Formula  Case  Method  Mean bond length ⟨r⟩ of the stretching bonds [angstrom]
α-cristobalite SiO2(101) with 4.9 single silanols per nm²  band of the Si-O stretch of OH bonded to Si (mixed with the bend of OH bonded to Si; motion of the slab's own bonds; 9 modes per cell) at the reacting site before the step O-H* + Si(nPr)(OMe)3 → O-Si(nPr)(OMe)2* + MeOH, 1.6 nm² cell  rev-vdW-DF2  1.645